Computed values

Crystal; Case; Functional; Remark; Result
H-covered Ge(110); neutral Pb atom on Ge's site, 1.36 nm² cell; rev-vdW-DF2//r²SCAN+rVV10; r2SCAN+rVV10 missed its lab check; "segregation energy from the sixth atomic layer to the top atomic layer, negative if favourable 0.08 eV; segregation energy from the sixth atomic layer to the second atomic layer, negative if favourable -0.09 eV; ΔE_seg(L6→L3), negative for favourable segregation -0.02 eV; segregation energy from the sixth to the fourth atomic layer, negative if favourable -0.01 eV"
diffusion of the pair of substitutional W and a vacancy on Al sites along the Σ5 (310)[001] symmetric tilt grain boundary in CsCl-type RhAl; -; PBEsol; "not checked against measurements; not relaxed in its magnetic state"; "Em along [001] 1.95 eV; lowest-direction migration energy relative to bulk -1.74 eV; migration barrier in the easiest direction minus the bulk's, plus the segregation energy -3.04 eV"
gaseous Al(EtCp)Me2; name: (ethylcyclopentadienyl)dimethylaluminium; binary-encounter-Bethe (BEB) theory on G0W0 levels//ωB97X-D3(BJ); not checked against measurements; peak position of the electron-impact ionization cross section 69 eV
zirconium in place of an tantalum atom in amorphous TaC; mean over sites; RPBE on r²SCAN geometries; "not checked against measurements; a learned potential made the glass; sites were chosen for an easy hop of the host's atom"; "impurity–vacancy binding energy with a neighboring V_Ta (positive values mean attraction) 0.26 eV; migration barrier into a neighboring Ta vacancy 0.97 eV; vacancy-assisted diffusion activation energy measured from the Ta self-diffusion value (difference of migration barriers, less the binding to the vacancy) -0.68 eV"
O_i near the SiO2/Si3N4 interface; 1.4 Å into the amorphous Si3N4 from interface 2, bonded to 2 Si at charge +2, bonded to 2 Si at charge -2; HSE06; "one site in one model; a metastable level; the glass itself may hold the carrier; its depth differs with its charge; this method missed its lab check"; "E − EV of amorphous Si3N4 for the vertical -1 → -2 transition 1.76 eV; E(q = -2, geometry of q = -1) − E(q = -2, relaxed geometry) 1.08 eV; ΔQ between the relaxed geometries of charge states -1 and -2 2.2 amu^½ Å"
dissociation of adsorbed CH3OH into adsorbed CH3O and H on CH2CHCH2-precovered Ir(111) (2.9 CH2CHCH2 per nm²); 1.03 nm² cell; r²SCAN+rVV10//rev-vdW-DF2; "the same calculation in rev-vdW-DF2 missed its lab check on clean surfaces' barriers; any barrier to entering the layer is left out"; Ea,app (from the gas-phase reactant) -0.12 eV
hydrolysis of the Si–Si bond in the SiGe cluster model SiF3-Si(SiH3)(GeH3)2 in aqueous solution; 3 further explicit waters, in pure water, associative path; ωB97M-V/C-PCM//B3LYP-D4; this method missed its lab check; "Gibbs free energy of the reactant complex relative to the separated reactants at 25 °C 30.5 kJ mol⁻¹; G(TS1) − G(separated reactants) for Si–O bond formation with H transfer at 25 °C 56.0 kJ mol⁻¹; free energy of the adduct intermediate relative to the isolated reactants at 25 °C 24.0 kJ mol⁻¹; free energy of the second transition state (Si–Si bond breaking, 2 hydrogen transfers) with respect to the isolated reactants at 25 °C 86.2 kJ mol⁻¹; free energy of the product complex with respect to the isolated reactants at 25 °C -70.5 kJ mol⁻¹"
(100) AgCl; "top Ag atom (originally bonded to 4 Cl) carrying 1 Me2amd (the surface has 1 Cl fewer; Me2amd = N,N'-dimethylacetamidinate), 1.81 nm² cell"; r²SCAN+rVV10; the whole slab distorted, so it may not be the real surface; "atomic charge of Ag from Bader analysis 0.55 e; total ligand charge by Bader partitioning -0.32 e; Δz of the Ag atom (positive outward) -0.05 angstrom; shortest surface bond of the Ag atom 2.50 angstrom; residual coordination number of the Ag atom to the surface 2"